Calculated properties

According to DFT-LDA, K4Ba4Hg4Bi3Sb in P-43m (remark: doubtful: it includes the strain energy of another functional's geometry) has a formation energy referenced to the F-43m phases of KBaHgBi and KBaHgSb of 0.059 meV atom⁻¹.